DFT results

| formula | case | theory | remark | E_a relative to separately adsorbed reactants [eV] |
|---|---|---|---|---|
| Rh(cod)* + O* → Rh* + cyclo[CH(O)CH2CH2CHCHCH2CH2CH]* on Rh(100) | cod: 1,5-cyclooctadiene | r2SCAN+rVV10//rev-vdW-DF2 | the same calculation in rev-vdW-DF2 missed its lab check; the saddle is only one stage's, and another may be higher; DFT didn't follow the whole path | 1.97 |